Gd₂W₂O₉ in P2₁/c
functional: r2SCAN
remark: the magnetic order is undecided
highest magnetic moment on any atom: 6.87 Bohr magnetons
magnetic polarization J: 0.00 T
E(lowest non-FM order) − E(FM): -1 meV per magnetic atom

Pt2Bi3Sb in P21
functional: vdW-DF-cx
magnetic moment: 0.0 μ_B/atom

V₁₃Re₂ in P1̄, (011)-oriented surface
functional: r2SCAN
surface energy per unit area: 3.0 J m-2

BaPd₄Sn₂ in I4/mcm, (101)-oriented surface
functional: r2SCAN
surface energy per unit area: 1.0 J m-2

Zr₄RhSi in Cmmm
functional: r2SCAN
shear modulus: 35 GPa
Young's modulus: 96 GPa

Mo₅Ge₃ in I4/mcm, (101)-oriented surface
functional: r2SCAN
E_vac − EF: 4.4 eV

Ca5MnO6 in C2/m
functional: HSE06
theoretical band gap: 4.4 eV

Sc2Hf3N4 in P-3m1
functional: anisotropic Eliashberg theory in r²SCAN
anisotropic Migdal–Eliashberg critical temperature Tc calculated with r²SCAN: 1.3 K

InAl₂N₃ in Cmc2₁
functional: HSE06
theoretical band gap: 3.5 eV

rock-salt CaPo
functional: DD-r²SCANH with spin-orbit coupling
theoretical band gap: 1.7 eV

Rh₃ZnAl₂ in P4/mmm
functional: r2SCAN
Fermi velocity (RMS average): 7.74 10⁵ m/s
plasma energy along the a direction: 5.30 eV
b-axis plasma frequency: 5.30 eV
plasma frequency along the c axis: 4.30 eV

Mg₂CdTe₃ in Imm2, temperature: 300
functional: r²SCAN+rVV10
highest principal lattice thermal conductivity (LTC) at 300 K from an r2SCAN phonon BTE calculation: 6.13 W/m-K
directionally averaged lattice thermal conductivity κl at 300 K for a monoisotopic composition (Peierls–Boltzmann equation, r2SCAN): 5.51 W/m-K
four-phonon contribution to the total scattering rate of heat-carrying phonons at 300 K (BTE, r2SCAN): 19.0 %
phonon MFP at 50% of cumulative κL at 300 K from the Boltzmann transport equation with r2SCAN: 143.9 nm
aa component of the lattice thermal conductivity tensor at 300 K (BTE with r2SCAN force constants): 6.13 W/m-K
lattice thermal conductivity along the b axis at 300 K (BTE, r2SCAN): 5.00 W/m-K

PrFeCo₄ in P6̄m2
functional: r2SCAN
shear modulus: 47 GPa
Young's modulus: 125 GPa

Ca₂Al₃Sn in Cm
functional: r2SCAN
formation energy from the elements: -0.4 eV/atom

Lu2O3 in Ia-3
functional: r²SCAN with the gap of HSE06, with independent particles
largest principal refractive index in the long-wavelength limit: 1.93
E0 (Wemple-DiDomenico model): 10.8 eV

Y₅AuTe₄ in I4/m, (310)-oriented surface
functional: r²SCAN+rVV10
E_vac − EF: 3.2 eV